Calculated properties

PET-MAD-S 1.6 (machine-learned potential) gives Bi incorporated on the Sb sublattice (Bi<sub>Sb</sub>) (4-fold site) in BaPdZnSb<sub>2</sub> (barium palladium zinc antimonide) [No. 67] (1 in every 12 substituted) a substitution energy E<sub>sub</sub> of 0.32 eV.
GAM predicts that Ba incorporated on the La sublattice (Ba<sub>La</sub>) (site 2 of 2) in La-Co-Ni compound La<sub>3</sub>Co<sub>2</sub>Ni<sub>4</sub> [No. 12] (1 in every 9 substituted) (remark: doubtful: it includes the strain energy of another functional's geometry) has a substitution energy E<sub>sub</sub> of 1.71 eV.
r2SCAN-L gives V substituting for Ti in TiCuAl5 [R3m] (1 in 4) (remark: doubtful: it includes the strain energy of another functional's geometry) a substitution energy E<sub>sub</sub> of 0.25 eV.
DFT (r2SCAN) predicts that P incorporated on the As sublattice (P<sub>As</sub>) (next to 3 As, 2 Mo and 1 V) in VMoAs<sub>4</sub> (vanadium molybdenum arsenide) [No. 8] (1 in every 24 substituted) has a substitution energy E<sub>sub</sub> of -0.30 eV.
MACE-MPA-0 (machine-learned potential) gives S incorporated on the Cl sublattice (S<sub>Cl</sub>) in ClH<sub>2</sub>LuO<sub>2</sub> [No. 62] (1 in every 8 substituted) a substitution energy E<sub>sub</sub> of 2.71 eV.
MS0 predicts that In incorporated on the Si sublattice (In<sub>Si</sub>) in LaAu<sub>6</sub>Si<sub>2</sub> (lanthanum gold silicide) [No. 123] (1 in every 8 substituted) (remark: doubtful: it includes the strain energy of another functional's geometry) has a substitution energy E<sub>sub</sub> of 0.15 eV.
DFT (PBEsol) gives Al incorporated on the Si sublattice (Al<sub>Si</sub>) (4-fold site) in ordered SrZn<sub>2</sub>Ge<sub>0.5</sub>Si<sub>1.5</sub> [No. 115] (1 in every 12 substituted) a substitution energy E<sub>sub</sub> of -0.06 eV.
PET-OMat-S (machine-learned potential) predicts that Li incorporated on the Zn sublattice (Li<sub>Zn</sub>) (next to 4 S) in ordered Mg<sub>0.5</sub>Zn<sub>0.5</sub>S<sub>0.75</sub>Se<sub>0.25</sub> [No. 160] (1 in every 8 substituted) has a substitution energy E<sub>sub</sub> of -0.08 eV.
DFT (r2SCAN) predicts that P incorporated on the C sublattice (P<sub>C</sub>) (site 2 of 2) in Hf<sub>5</sub>Ga<sub>2</sub>C<sub>3</sub> (hafnium gallium carbide) [No. 12] (1 in every 9 substituted) has a substitution energy E<sub>sub</sub> of 0.73 eV.
BEEF-vdW gives Zn incorporated on the Mg sublattice (Zn<sub>Mg</sub>) in Mg-Hf-Ir compound MgHfIr<sub>2</sub> [No. 123] (1 in every 8 substituted) a substitution energy E<sub>sub</sub> of 0.43 eV.
PET-MAD-S 1.6 (machine-learned potential) predicts that S incorporated on the Se sublattice (S<sub>Se</sub>) (site 2 of 3) in GeSe<sub>3</sub>Tl<sub>2</sub> [No. 2] (1 in every 18 substituted) has a substitution energy E<sub>sub</sub> of -0.10 eV.
vdW-DF-C09 predicts that Sb incorporated on the Si sublattice (Sb<sub>Si</sub>) (site 2 of 2) in Pd<sub>2</sub>Si (palladium silicide) [No. 157] (1 in every 9 substituted) (remark: doubtful: it includes the strain energy of another functional's geometry) has a substitution energy E<sub>sub</sub> of 1.02 eV.